Simulation summary

indium gallium oxide (amorphous, 1 In per 5 Ga), O atom (bonded to 1 In and 2 Ga; 3.33 Å from the defect) at an O vacancy (charge +2; the missing O was bonded to 1 In and 2 Ga; nearest metals In at 1.9 Å, Ga at 2.0 Å, Ga at 2.6 Å, Ga at 2.7 Å and In at 3.3 Å) by HSE06 on r2SCAN geometries (remark: such values missed their lab check; a learned potential made the glass; includes a lasting rearrangement of the glass) -> ¹⁷O quadrupole coupling constant (C_Q) 6.15 MHz